Calculated properties

polar orthorhombic (Pca21) HfO$_{2}$ with La on 6.25% of the cation sites and H on 3.12% of the anion sites, unstressed, disorder represented by a single Hf$_{30}$La$_{2}$O$_{62}$H$_{2}$ quasirandom cell by r2SCAN+rVV10 → Z*(La), mean 4.17 e, Z*(Hf), mean 5.18 e, Z*(O), mean -2.61 e, Z*(H), mean -0.94 e
tetragonal (P42/nmc) Hf0.5Zr0.5O2 with La on 6.25% of the cation sites, Gd on 6.25% of the cation sites and compensating vacancies on 3.12% of the O sites, stress-free, one quasi-random Hf14Zr14La2Gd2O62 cell by r2SCAN+rVV10 (remark: the tetragonal cell is distorted, and is tetragonal only on average) → Z*(La), mean 4.23 e, Z*(Hf), mean 5.23 e, Z*(Zr), mean 5.38 e, Z*(Gd), mean 4.07 e, Z*(O), mean -2.66 e
polar orthorhombic (Pca21) HfO2 with La on 12.5% of the cation sites and F on 6.25% of the anion sites, stress-free, one quasi-random Hf28La4O60F4 cell by r2SCAN+rVV10 → Z*(La), mean 4.27 e, Z*(Hf), mean 5.15 e, Z*(O), mean -2.59 e, Z*(F), mean -1.57 e